Computed values

When stibnite (Sb2S3) (+1.5% (100) biaxial strain, out-of-plane dimension fixed) is calculated with rev-vdW-DF2, the hole eff. mass (directional harmonic avg.) is 0.873 m_0, the energy relative to the unstrained structure is 3.199 meV atom⁻¹ and the average in-plane stress (σxx + σyy)/2 (tensile > 0) is 1.396 GPa.
We ran PBEsol on monoclinic Y2O3 (+4.5% (010) biaxial strain, out-of-plane dimension fixed) and found that its hole eff. mass (directional harmonic avg.) is 1.253 m_0, its energy relative to the unstrained structure is 52.61 meV atom⁻¹ and its average in-plane stress (σxx + σyy)/2 (tensile > 0) is 12.82 GPa.
When CsNa2TaSe3O (Cm) (P = 3 GPa) is calculated with LDA, the hole eff. mass (directional harmonic avg.) is 1.028 m_0.
When POI3 (Pmn21) is calculated with r2SCAN+D4, the hole eff. mass (directional harmonic avg.) is 1.295 m_0.